First-principles data

NaBiSeS (C2/m); HSE06; calculated band gap: 1.12 eV
HfZn2Sn (P4/mmm); r2SCAN+rVV10; density: 10.12 g/cm³; energy above competing phases: 9 meV/atom; cohesive energy: 3.63 eV/atom; states at Fermi level: 0.30 per eV per atom
tetragonal Cr3B2 (No. 127); r2SCAN; bulk modulus: 245 GPa
tetragonal HfTi4BN4 (No. 87); r2SCAN; volume: 10.3 Å³ per atom
triclinic Be35NbO36 (No. 1); r2SCAN; magnetic moment: 0.00 μB per atom
cubic ordered W0.5Mo0.5 (No. 227), C_i defect; r2SCAN (remark: sensitive to the k-mesh); binding energy of one added C atom: -1.71 eV
orthorhombic HfVIr (No. 74), (031)-oriented surface; r2SCAN; work function: 3.96 eV
monoclinic Y3BiS6 (No. 11); r2SCAN+rVV10; volume: 22.1 Å³ per atom
KPO2NH (R-3); r2SCAN; volume: 13.0 Å³ per atom
tetragonal HoAu4 (No. 87), H_i defect; r2SCAN (remark: 4f moments left out); change of the cell's net moment with one H atom added: 0.00 μB
orthorhombic LiNi2O4 (No. 74); r2SCAN+U+rVV10; shear modulus: 68 GPa; Young's modulus: 177 GPa
InGaGeS (I212121); r2SCAN; magnetic moment: 0.00 μB per atom
triclinic Hf7RuO16 (No. 1); r2SCAN; calculated band gap: 0.71 eV
tetragonal ordered In0.5Al0.5N (No. 122); r2SCAN+rVV10; volume: 12.6 Å³ per atom
tetragonal Ba2SrTi2O7 (No. 139); r2SCAN+rVV10; formation energy: -3.42 eV per atom
tetragonal PrMo2Si2C (No. 123); r2SCAN; shear modulus: 103 GPa; Young's modulus: 259 GPa
monoclinic Zr6C5H (No. 12), treated as non-magnetic; r2SCAN; density: 6.42 g/cm³; cohesive energy: 7.18 eV/atom; states at Fermi level: 0.28 per eV per atom
monoclinic PbB2Se4 (No. 14), (001)-oriented surface; r2SCAN; surface energy: 0.21 J/m²
orthorhombic Sc2ZrCo (No. 62); PBEsol; magnetic moment: 0.00 μB per atom
Ba2Hf3O8 (C2/m); DD-r2SCANH with spin-orbit coupling; calculated band gap: 6.99 eV
orthorhombic BaCrF5 (No. 19); r2SCAN+rVV10; density: 4.97 g/cm³; energy above competing phases: -87 meV/atom; cohesive energy: 5.17 eV/atom
Sc2Hf3Ge4 (Pnma); r2SCAN+rVV10; bulk modulus: 117 GPa
tetragonal DyIr2Si2 (No. 129); r2SCAN; density: 12.13 g/cm³; energy above competing phases: 29 meV/atom; states at Fermi level: 0.43 per eV per atom
tetragonal Mn2Al (No. 139); r2SCAN+rVV10; shear modulus: 81 GPa; Young's modulus: 188 GPa